DFT results

DFT (LDA) predicts that the (1 1 0) facet of RuCoCu2 (P4/mmm) (d_slab = 8.8 Å) has a calculated band gap of 0.00 eV.
hybrid DFT (HSE06) predicts that In substituting for Sc in ScTe2 (C2/m) (1 in 10) (remark: doubtful: the cells may differ in a second way, such as a distortion that only some of them made, so their differences needn't come from the stated change) has a density of states within about 0.4 eV of the Fermi level of 0.088 states/eV per atom.
hybrid DFT (HSE06) predicts that the (0 0 1) facet of Ca2MnN3 (P-1) (d_slab = 11.5 Å) (remark: doubtful: it includes the strain energy of another functional's geometry) has a surface energy of 0.96 J/m².
SOGGA predicts that a neutral Cu vacancy (5-fold site) in La2PdCu3Ge4 (P-4m2) (periodic cell with 30 atoms) has a density of states within about 0.4 eV of the Fermi level of 0.467 states/eV per atom.
HISS+SOC predicts that the (0 1 0) facet of yttrium disulfide (YS2) (C2/m) (d_slab = 8.5 Å) has a calculated band gap of 3.33 eV.
DFT (r2SCAN) predicts that Mg2LaSi2 (P4/mmm) has a lattice constant a of 4.319 Å and a lattice constant c of 5.821 Å.
vdW-DF-C09 predicts that the (101) surface of SrGa6 (P4/nbm) (11.9 Å film) has a density of states within about 0.2 eV of the Fermi level of 0.331 states/eV per atom.
BLYP predicts that substitutional Ta on the Ti site in Hf2TiSiC4 (P3m1) (1 out of 4) (remark: doubtful) has a net spin moment of the cell of 0.001 μB and a largest spin moment on one atom of 0.001 μB.
hybrid DFT (HSE06) predicts that TaMo3Si2Ge6 (Pm) has a density of states within about 0.4 eV of the Fermi level of 0.164 states/eV per atom.
hybrid DFT (HSE06) gives the (0 1 0) facet of CdZn2Se3 (Cc) (d_slab = 12.3 Å) a calculated smallest direct gap of 2.414 eV.
optPBE-vdW predicts that the (0 0 1) facet of TlFeBr3 (Pnma) (d_slab = 15.1 Å) has an ionization energy of 4.82 eV.
LAK predicts that AgPdPb8 (C222) (remark: doubtful: it includes the strain energy of another functional's geometry) has an energy of mixing from PdPb4 and AgPb4 in the Ccce structure of -5.822 meV/atom.